Simulation summary

r2SCAN+rVV10//rev-vdW-DF2 predicts that the reaction hfac* + HCOOH* → Hhfac* + HCOO* on Rh(100) (Hhfac: hexafluoroacetylacetone (enol), hfac: hexafluoroacetylacetonate) (remark: the same calculation in rev-vdW-DF2 missed its lab check; a lower minimum lies just before the saddle; the top lies below the separated reactants or products) has an ETS − EIS, with the reactants adsorbed separately as the initial state of -0.20 eV.
r2SCAN+rVV10//rev-vdW-DF2 gives the reaction Mo(CH2CHCH2)4* + O* → Mo(CH2CHCH2)3(CH2CHCH)* + OH* on Mo(110) precovered with 9.1 O per nm² (1.75 nm² cell) (remark: the same calculation in rev-vdW-DF2 missed its lab check on clean surfaces' barriers) an ETS − EIS, with the reactants adsorbed separately as the initial state of 1.51 eV.